parallel-plate capacitor of wurtzite-type AlN(0001) with both Ag(110) plates grounded, 8 cation planes thick, fcc Ag strained to fit the film, abrupt single-domain model, at the interface that the polarization points toward
functional: r2SCAN+rVV10
remark: not checked against measurements; the electrode is strained by up to 7.0%; an electrode reconstructed
interfacial Al–Ag contact density (Al in the film, Ag in the electrode): 26.4 per nm²
shortest contact distance between film Al and electrode Ag atoms: 2.68 angstrom
average Al(film)–Ag(electrode) contact distance: 2.86 angstrom